First-principles data

1. bare GaN(10-10) surface, Mg atom (bonded to 4 C, and to 2 N of the surface) of intact adsorbed MgCp2, adsorbate coverage of 1.01 per nm²: PBEsol ΔSCF on r2SCAN+rVV10 geometries (remark: its lab check passed, but had no case like this; partly dissociated, with a bond stretched by over 18%; its calibration, in a metal, may not carry over) binding energy E_b of the magnesium 2p3/2 level with respect to the vacuum level of the surface without adsorbates (calibrated to one measured line) 55.65 eV
2. MgO(111) after surface hydroxylation, with 13.1 OH/nm² in bridging positions, surface Mg atom (bonded to 5 O, and to F of the adsorbate; 1.1 Å below the adsorbate-free surface's top heavy atom; Mg-O 2.01 to 2.12 Å, Mg-adsorbate F 1.98 Å; one of 2 alike) beside reacted WF6 (split into F5OW (with O from the slab, with no bond to the surface) and F (on Mg)), adsorbate coverage of 1.09 per nm²: HSE06 ΔSCF on r2SCAN+rVV10 geometries (remark: its lab check passed, but had no case like this; its calibration, in a metal, may not carry over; other products may be lower) binding energy E_b of the magnesium 2p3/2 level with respect to the vacuum level of the surface without adsorbates (calibrated to one measured line) 51.63 eV